Simulation summary

Zr2PdSb3(101) (P-4m2), Sb termination above Pd and, on the other side, Sb termination above Sb and Zr; r2SCAN; mean surface energy: 1.18 J/m²; mean tensile surface stress averaged over directions: 1.3 N/m
FeNi5(001) (Cmmm), 3 Ni termination above FeNi2 and, on the other side, FeNi2 termination above 3 Ni; r2SCAN; mean surface energy: 2.60 J/m²; mean tensile surface stress averaged over directions: 2.3 N/m
La5Ru3Al2(211) (I213), La termination above 2 La and, on the other side, La termination above LaAl; r2SCAN; mean surface energy: 0.98 J/m²; mean tensile surface stress averaged over directions: 0.9 N/m
YPt2Si2(001) (P4/nmm), Pt termination above 2 Si and, on the other side, Y termination above Si; r2SCAN; mean surface energy: 1.91 J/m²; mean tensile surface stress averaged over directions: 1.5 N/m